First-principles data

uncovered monoclinic HfO2 (001), etch step *Hf + *OH + HBr(g) → *Hf-Br + H2O(g) (HBr turning OH into H2O; once the site has reacted with 1 HBr), 1.06 nm² supercell by r2SCAN+rVV10 (remark: the reference surface relaxed to a lower form; the saddle covers only a later part of the step; the surface is metastable, as it has a lower form) -> r(Hf-Br) at the TS, bond formed 2.83 Å, r(O-H) at the TS, bond formed 1.54 Å, interatomic Br-H distance in the activated complex (bond cleaved by the reaction) 1.52 Å, O–Hf distance at the saddle point, shorter of two bonds broken by the reaction 2.09 Å, O-Hf distance at the transition state, a bond that the reaction breaks, longer of two 2.28 Å, lower bound for the TS imaginary mode (magnitude) 304 cm-1